Calculated properties

At the transition-state theory on optB88-vdW//r2SCAN+rVV10 level, the reaction [C5H14NSi]* + Ta(NtBu)(NMe2)3 → NMe2* + [C5H14NSi]Ta(NtBu)(NMe2)2* (Ta(NtBu)(NMe2)3 = (tert-butylimido)tris(dimethylamido)tantalum) at a full inhibitor layer of (dimethylamino)trimethylsilane (bound by SiMe3(NMe2) → SiC5H14N* + ½ H2; 2.0 per nm²) on bare tungsten(110) (1.48 nm² cell, gas at 10 Pa) (remark: not checked against measurements; from a constrained structure, not a true saddle; with estimated vibrations) shows a log10 of the rate constant of the reaction from the adsorbed state in s⁻¹ (250 °C) of -16.8.
At the transition-state theory on HSE06-D3(BJ)//r2SCAN+rVV10 level, the reaction O-H* + Ru(tmm)(CO)3 → O-Ru(CO)3(tmm·H)* (Ru(tmm)(CO)3 = tricarbonyl(trimethylenemethane)ruthenium) at a full inhibitor layer of (3-aminopropyl)triethoxysilane (bound by APTES + H* → SiC7H18NO2* + C2H6O; 1.4 per nm²) on amorphous SiO2 with 4.1 OH per 100 Å² of surface (1.45 nm² cell, gas at 10 Pa) (remark: not checked against measurements; an unconfirmed saddle; one patch of a glass that a learned potential made; the slab has a lower form; with estimated vibrations) shows a log10 of the rate constant of the reaction from the adsorbed state in s⁻¹ (250 °C) of -6.2.
At the transition-state theory on ωB97M-V//r2SCAN+rVV10 level, the reaction Mo(NMe2)4 → MoC8H24N4* (in which the surface's N-Si bond parts; Mo(NMe2)4 = tetrakis(dimethylamido)molybdenum) on a-Si3N4 with 4.3 NH2/nm² and 4.3 NH/nm² (1.16 nm² cell, gas at 10 Pa) (remark: r2SCAN+rVV10 missed its lab check on sticking probabilities; a structure isn't fully relaxed; its edge-sharing tetrahedra may be unusually reactive; one patch of a glass that a learned potential made; the adsorbed and transition states count from slightly different forms of the surface; the slab has a lower form; with estimated vibrations) shows a log10 of the rate constant of the reaction from the adsorbed state in s⁻¹ (250 °C) of -1.5.
According to transition-state theory on rev-vdW-DF2//r2SCAN+rVV10, the reaction Ru(EtCp)2 → Ru(EtCp)* + EtCp* (Ru(EtCp)2 = bis(ethylcyclopentadienyl)ruthenium) at a full inhibitor layer of hexanethiol (bound by HexSH → C6H13S* + ½ H2; 6.1 per nm²) on bare copper(111) (1.48 nm² cell, gas at 10 Pa) (remark: not checked against measurements; from a constrained structure, not a true saddle; the inhibitors move aside, over an unknown barrier; with estimated vibrations) has a log10 of the rate constant of the reaction from the adsorbed state in s⁻¹ (250 °C) of -99.8.
At the transition-state theory on optB88-vdW//r2SCAN+rVV10 level, the reaction [S]* + Ru(EtCp)2 → EtCp* + [S]Ru(EtCp) (Ru(EtCp)2 = bis(ethylcyclopentadienyl)ruthenium) at a full inhibitor layer of benzenethiol (bound by PhSH → C6H5* + S* + ½ H2; 1.9 per nm²) on bare ruthenium(0001) (1.57 nm² cell, gas at 10 Pa) (remark: not checked against measurements; from a constrained structure, not a true saddle; with estimated vibrations) shows a log10 of the rate constant of the reaction from the adsorbed state in s⁻¹ (250 °C) of -8.3.
At the transition-state theory on rev-vdW-DF2//r2SCAN+rVV10 level, the reaction MoO2Cl2 → MoO2Cl* + Cl* at a full inhibitor layer of butanethiol (bound by BuSH + OH* → C4H9S* + H2O; 3.3 per nm²) on amorphous HfO2 with 6.7 OH per 100 Å² of surface (1.19 nm² cell, gas at 10 Pa) (remark: not checked against measurements; from a constrained structure, not a true saddle; one patch of a glass that a learned potential made; with estimated vibrations) shows a log10 of the rate constant of the reaction from the adsorbed state in s⁻¹ (400 °C) of 8.4.
At the transition-state theory on ωB97M-V//r2SCAN+rVV10 level, the reaction [C5H7O2]* + AlMe2(OiPr) → Me* + [C5H7O2]AlMe(OiPr)* (AlMe2(OiPr) = isopropoxodimethylaluminium) at a full inhibitor layer of acetylacetone (enol) (bound by Hacac + OH* → C5H7O2* + H2O; 3.6 per nm²) on amorphous Al2O3 with 7.2 OH per nm² (1.11 nm² cell, gas at 10 Pa) (remark: not checked against measurements; a higher saddle may lie on the way; an unconfirmed saddle; one patch of a glass that a learned potential made; the slab has a lower form; with estimated vibrations) shows a log10 of the rate constant of the reaction from the adsorbed state in s⁻¹ (250 °C) of -8.7.
According to transition-state theory on rev-vdW-DF2//r2SCAN+rVV10, the reaction Mo(cht)(CO)3 → Mo(cht)(CO)3* (between the inhibitors; Mo(cht)(CO)3 = tricarbonyl(cycloheptatriene)molybdenum) at a full inhibitor layer of bis(dimethylamino)dimethylsilane (bound by SiMe2(NMe2)2 → SiC6H17N2* + ½ H2; 2.0 per nm²) on bare molybdenum(110) (1.54 nm² cell, gas at 10 Pa) (remark: not checked against measurements; from a constrained structure, not a true saddle; the inhibitors move aside, over an unknown barrier; the top may be a constrained point on the way into the layer; with estimated vibrations) has a log10 of the rate constant of the reaction from the adsorbed state in s⁻¹ (250 °C) of 0.6.
At the transition-state theory on optB88-vdW//r2SCAN+rVV10 level, the reaction [C2H5O]* + HfCl4 → Cl* + [C2H5O]HfCl3 at a full inhibitor layer of ethanol (bound by EtOH → C2H5O* + ½ H2; 6.7 per nm²) on bare TiN(100) (1.78 nm² cell, gas at 10 Pa) (remark: not checked against measurements; from a constrained structure, not a true saddle; the constraint may raise the top; with estimated vibrations) shows a log10 of the rate constant of the reaction from the adsorbed state in s⁻¹ (250 °C) of -5.5.
According to transition-state theory on HSE06-D3(BJ)//r2SCAN+rVV10, the reaction SiMe3(NMe2) → SiMe3* + NMe2* (with further changes of bonds; SiMe3(NMe2) = (dimethylamino)trimethylsilane) on hydroxylated hexagonal La2O3(0001), with 10.0 OH per nm² (1.20 nm² cell, gas at 10 Pa) (remark: r2SCAN+rVV10 missed its lab check on sticking probabilities; the slab has a lower form; the surface has many forms, and lower ones may exist; with estimated vibrations) has a log10 of the rate constant of the reaction from the adsorbed state in s⁻¹ (250 °C) of 0.7.
At the transition-state theory on optB88-vdW//r2SCAN+rVV10 level, the reaction [C2H3O2]* + MoCl5 → Cl* + [C2H3O2]MoCl4* at a full inhibitor layer of acetic acid (bound by AcOH + OH* → C2H3O2* + H2O; 4.5 per nm²), less one molecule per cell, on hydroxylated monoclinic ZrO2 (-111) surface with a bridging OH density of 4.5 nm⁻² (1.33 nm² cell, gas at 10 Pa) (remark: not checked against measurements; from a constrained structure, not a true saddle; the true top may be higher; with estimated vibrations) shows a log10 of the rate constant of the reaction from the adsorbed state in s⁻¹ (400 °C) of 12.4.
According to transition-state theory on ωB97M-V//r2SCAN+rVV10, the reaction [C6H5N]H* + Hf(NMe2)4 → [C6H5N]Hf(NMe2)3* + HNMe2 (Hf(NMe2)4 = tetrakis(dimethylamido)hafnium) at a full inhibitor layer of aniline (bound by aniline + OH* → C6H6N* + H2O; 3.9 per nm²), less one molecule per cell, on amorphous Ta2O5 with 4.7 OH per 100 Å² of surface (1.27 nm² cell, gas at 10 Pa) (remark: not checked against measurements; from a constrained structure, not a true saddle; one patch of a glass that a learned potential made; the slab has a lower form; the true top may be higher; with estimated vibrations) has a log10 of the rate constant of the reaction from the adsorbed state in s⁻¹ (250 °C) of 1.7.
According to transition-state theory on optB88-vdW//r2SCAN+rVV10, the reaction [C4H9S]* + Hf(NMe2)4 → NMe2* + [C4H9S]Hf(NMe2)3 (Hf(NMe2)4 = tetrakis(dimethylamido)hafnium) at a full inhibitor layer of butanethiol (bound by BuSH → C4H9S* + ½ H2; 6.1 per nm²), less one molecule per cell, on bare cobalt(0001) (1.47 nm² cell, gas at 10 Pa) (remark: not checked against measurements; an inhibitor lifts off the surface, over an unknown barrier; from a constrained structure, not a true saddle; with estimated vibrations) has a log10 of the rate constant of the reaction from the adsorbed state in s⁻¹ (250 °C) of -28.4.
At the transition-state theory on HSE06-D3(BJ)//r2SCAN+rVV10 level, the reaction O-H* + Ti(NMe2)4 → O-Ti(NMe2)3* + HNMe2 (Ti(NMe2)4 = tetrakis(dimethylamido)titanium) at a full inhibitor layer of (dimethylamino)trimethylsilane (bound by SiMe3(NMe2) + H* → SiC3H9* + C2H7N; 3.4 per nm²), less one molecule per cell, on amorphous TiO2 with 4.1 OH per 100 Å² of surface (1.46 nm² cell, gas at 10 Pa) (remark: not checked against measurements; one patch of a glass that a learned potential made; with estimated vibrations) shows a log10 of the rate constant of the reaction from the adsorbed state in s⁻¹ (250 °C) of 11.2, a log10 of the reverse rate constant in s⁻¹ (250 °C) of 9.2 and a log10 of the reaction probability per collision (250 °C) of -0.4.